{"formula": "TlBa2Br3F2", "sg": "I4/mmm", "xc": "r2SCAN+rVV10", "calculated E_gap [eV]": 2.77}
{"formula": "Sn₃(BO₃)F₃", "sg": "R3", "xc": "HSE06", "calculated E_gap [eV]": 3.30}
{"formula": "thallium tetrachloroaurate", "sg": "C2/c", "xc": "HSE06", "calculated E_gap [eV]": 1.92}
{"formula": "PbAl₂S₄", "sg": "I4", "xc": "HSE06", "calculated E_gap [eV]": 3.12}
{"formula": "indium monosulfide", "sg": "P4₂/m", "xc": "HSE06", "calculated E_gap [eV]": 1.50, "measured": "InS (orthorhombic, Pnnm): band gap = 2.07 eV (4.2 K)"}
{"formula": "potassium hexafluoronickelate(IV)", "sg": "Fm-3m", "xc": "HSE06", "calculated E_gap [eV]": 4.74}
{"formula": "In₂Pb₄Sn", "sg": "R-3m", "xc": "LDA", "calculated E_gap [eV]": 0.00}
{"formula": "Ba₂Bi", "sg": "R-3m", "case": "no spin", "xc": "r2SCAN+rVV10", "calculated E_gap [eV]": 0.00}
{"formula": "NaSr₄B₃N₆", "sg": "Im-3m", "xc": "HSE06", "calculated E_gap [eV]": 3.11}
{"formula": "BaGa₂O₃S", "sg": "Imm2", "xc": "HSE06", "calculated E_gap [eV]": 4.38}
{"formula": "Cu4TiS4", "sg": "I-42m", "xc": "DD-r2SCANH with spin-orbit coupling", "calculated E_gap [eV]": 2.28}
{"formula": "KNbTeS", "sg": "P6₃mc", "xc": "HSE06", "calculated E_gap [eV]": 1.14}
{"formula": "Na₂TlAs", "sg": "Fm-3m", "xc": "HSE06", "calculated E_gap [eV]": 0.44}
{"formula": "ordered CsAuBr₀.₅Cl₂.₅", "sg": "I4mm", "xc": "HSE06", "calculated E_gap [eV]": 1.04}
{"formula": "ZnC₈N₆", "sg": "Pmna", "xc": "HSE06", "calculated E_gap [eV]": 4.27}
{"formula": "Sr₃WO₄F₄", "sg": "P-43m", "xc": "r²SCAN", "calculated E_gap [eV]": 5.78}